Formula & Symmetry & Case & Theory & Remark & Specific surface energy [J m-2] \\
\hline
ordered Ge$_{0.5}$Si$_{0.5}$O$_{2}$ & P$\bar{4}$2$_{1}$m & (100) surface plane, 8.7 Å thick film & PBEsol & doubtful: it includes the strain energy of another functional's geometry & 1.24 \\
WP2 & C2/m & (100) surface, 11.1 Å film & PBEsol & - & 1.79 \\
InGaY$_{2}$N$_{4}$ & R$\bar{3}$m & (11$\bar{2}$0) surface plane, 8.4 Å thick film & r2SCAN & - & 1.87 \\
ZnLi & Pm$\bar{3}$m & (110) surface plane, 12.9 Å thick film & PBEsol & - & 0.65 \\
CoFe$_{5}$ & Cmmm & (010) surface plane, 6.0 Å thick film & PBE & - & 2.42 \\
GaNi$_{3}$ & Pm$\bar{3}$m & (111) surface plane, 4.1 Å thick film & PET-OMat-S (machine-learned potential) & - & 1.65 \\
ordered Mg$_{0.5}$Zn$_{0.5}$O & P4/mmm & (110) surface plane, 17.0 Å thick film & CHGNet 0.3.0 (machine-learned potential) & - & 0.56 \\
ZnHg$_{2}$Te$_{3}$ & Imm2 & (010) surface plane, 20.6 Å thick film & PBE & - & 0.12 \\
NiAs-type CuSn & P6$_{3}$/mmc & (10$\bar{1}$0) surface plane, 14.3 Å thick film & LDA & - & 1.24 \\
CdZnSe2 & Cm & (010) surface, 6.2 Å film & SevenNet-0 (machine-learned potential) & - & 0.26 \\
WNbSi$_{4}$ & C2/m & (100) surface plane, 4.0 Å thick film & PBE & - & 2.07 \\
NiCoSi$_{4}$ & P4/nmm & (100) surface plane, 5.7 Å thick film & PET-OMat-S (machine-learned potential) & - & 1.51 \\
ordered Sn$_{0.5}$Si$_{0.5}$O$_{2}$ & Pmn2$_{1}$ & (100) surface plane, 8.9 Å thick film & PET-OMAD-S+D3(BJ) (machine-learned potential) & - & 1.73 \\
stolzite (WPbO$_{4}$) & - & (001) surface plane, 9.0 Å thick film & r2SCAN & - & 0.38 \\
ordered W$_{0.5}$Mo$_{1.5}$N & Imm2 & (100) surface plane, 4.2 Å thick film & PET-OMAD-S (machine-learned potential) & - & 2.09 \\
ordered Hf$_{0.8}$Zr$_{0.2}$N & Immm & (010) surface plane, 6.8 Å thick film & MACE-MPA-0 (machine-learned potential) & - & 1.43 \\